## H<sub>2</sub> on O-precovered Mo(110) (10.7 O/nm²), 1.12 nm² surface supercell
RPBE//rev-vdW-DF2 results
remark: the same calculation in rev-vdW-DF2 missed its lab check on clean surfaces; it may split as it lands; the layer has a lower arrangement that the search missed
shift in adsorption energy vs. the clean surface (positive if weaker): 0.22 eV